DFT results

- 4H-SiC, Si(C)–V(C) center, h and k C sites, moment 1 μB for q = +1 and 0 μB for q = 0, metastable structure for q = +1: DFT-r2SCAN (remark: such values missed their lab check) emission linewidth at 0 K for electron capture by the +1 charge state 0.37 eV, photoluminescence linewidth at 0 K for recombination of a valence-band hole with the defect in charge state 0 0.35 eV
- 2H-AlN, As(Al) defect, total magnetic moment 0 μB for q = 0 and 1 μB for q = -1: DD-r2SCAN (remark: one charge is never the lowest (negative U); such values missed their lab check) photoluminescence linewidth at 0 K for recombination of a valence-band hole with the defect in charge state -1 0.55 eV
- ordered Hf0.5Zr0.5O2 (space group #7), S(O) defect, O site, 2 Hf + 1 Zr neighbours at a mean 2.11 Å, net moment 1 μB at charge +1 and 0 μB at charge 0: DD-r2SCAN (remark: one charge is never the lowest (negative U); such values missed their lab check) emission linewidth at 0 K for electron capture by the +1 charge state 0.51 eV
- c-Si, Ga(Si)–Fe(i) center, total magnetic moment 4 μB for q = +1 and 3 μB for q = 0: HISS (remark: such values missed their lab check) emission linewidth at 0 K for electron capture by the +1 charge state 0.10 eV
- baddeleyite-type HfO2, V(O)–H(i) center, 3-coordinate O site, mean O–Hf bond length 2.08 Å, spin-only moments 0 μB (charge +1) and 1 μB (charge 0): HISS (remark: one charge is never the lowest (negative U); the host also self-traps holes; such values missed their lab check) photoluminescence linewidth at 0 K for recombination of a valence-band hole with the defect in charge state 0 0.53 eV